When a Ti atom (bonded to 1 H at 1.96 Å, 1 O at 2.04 Å, 1 C at 2.12 Å and 3 Al at 2.73 to 3.21 Å; bonded to the added H; in the electrode's outer plane) at interstitial H (0.9 Å outside the electrode's outer plane) in a stack of amorphous HfO2 capacitor with Ti3AlC(001) electrodes is calculated with LAK ΔSCF on r2SCAN geometries (remark: atoms' shifts narrowly missed their lab check; one small model of the interface; the stack's own moments are left out), the change in the same atom's Ti 2p binding energy on introducing the defect is -0.06 eV.

When the Ti_Zr–N_O pair in m-O2Zr (charge -1, on the O site with 4 Zr at 2.15 to 2.27 Å, atom: Ti with 1 N at 1.94 Å and 6 O at 1.96 to 2.39 Å, part of the defect) is calculated with HSE06 ΔSCF on r2SCAN geometries (remark: such values missed their lab check, which had only other elements), the Ti 2p core-level shift with respect to Ti_Zr in the 0 charge state is -0.97 eV.